Calculated properties

compound  system  theory  remark  result
HCOOH* on Ru(0001) at an acac precoverage of 2.5 nm⁻²  1.59 nm² cell, acac: acetylacetonate  rev-vdW-DF2  this method missed its lab check on clean surfaces  adsorbate binding energy (negative = attractive) -0.69 eV
amorphous In-Ga-O with In:Ga = 1:5  O atom (bonded to 1 In and 2 Ga at 1.82 to 2.23 Å), defect-free, quenched sample 3  LAK on r2SCAN geometries  such values missed their lab check; a learned potential made the glass  oxygen-17 quadrupolar coupling C_Q -3.46 MHz